Compound & Symmetry & Case & Method & Remark & Result \\
\hline
fcc aluminium & - & Pt substitutional (Pt$_{Al}$) & r2SCAN & the same calculation in PBEsol missed its lab check & isotropic elastic dipole (positive for lattice expansion) -2.8 eV \\
fluorinated monoclinic ZrO2(001), with 7.5 bridging F per nm², after adsorbing 0.9 HF per nm² & - & 1.07 nm² cell & r2SCAN+rVV10 & from a provisional projection & pre-modification mean ICOHP of the back bonds to Zr that survive, at surface O that becomes bonded to 1 added H -6.78 eV; mean ICOHP per intact O–Zr back bond in the modified surface, surface O carrying 1 added H -4.29 eV \\
LaAuAl3 & I4mm & r2SCAN structure & r2SCAN+SOC & - & average Fermi velocity 7.86 ×10⁵ m/s \\
the aqueous cleavage of the In-As bond of In(OH)2(H2O)-AsH2 (a cluster model of InAs) by OH⁻ & - & 3 further explicit waters, etchant at 1 mol/L, hydrolysis & ωB97M-V/SMD//B3LYP-D4 & this method missed its lab check; the metal has fewer neighbors than in many solids, so may react far more easily than its film; the metal may hold too few waters; ωB97M-V's barriers on metals are below measured ones & Δ‡G at 25 °C (greatest increase from the reactants or any preceding local minimum) 110.5 kJ mol⁻¹; log10 of the Eyring rate constant per bond (s⁻¹) at 25 °C and 1 M etchant -6.6 \\